First-principles data

Task: estimate the HSE result for O interstitial in amorphous In-Ga-Zn-O (In:Ga:Zn = 4:2:3) (site forming a peroxide in charge state 0, one O bonded to Ga (1.92 Å) and Zn (2.08 Å), the other to two Zn (1.94 and 1.99 Å)) (remark: a learned potential made the glass; not checked against measurements, and a related check on crystals missed; a single hole may be bound too weakly; one site in one model).
Answer: transition level below conduction band (0/-1) 0.41 eV, transition level below conduction band (-1/-2) 1.19 eV, transition level above valence band (0/-1) 1.83 eV and transition level above valence band (-1/-2) 1.05 eV